Computed values

According to r2SCAN, a neutral vacancy on the In sublattice (V_In) in Heusler Pd₂TiIn (In-rich) has an energy of formation of 1.89 eV. According to r2SCAN, a neutral vacancy on the Sc sublattice (V_Sc) in Sc₂Cu₂In (space group P4/mbm) (Sc-rich) (remark: ends as Cu on Sc's site beside a vacancy of Cu) has an energy of formation of 2.71 eV.